Calculated properties

* vacuum-separated ZrO<sub>2</sub> (110) slab containing 6 cation planes and constructed from the tetragonal structure (space group P42/nmc), hkl in the 3.6 × 3.6 × 5.2 Å cell setting, 1 HCl/26 Å² adsorbed on each face: LDA on r2SCAN+rVV10 geometries (remark: not checked against measurements; the film left that phase as it relaxed, and what it became depends on the search; sensitive to the arrangement of H) magnitude of the vacuum-level step across the film 0.00 eV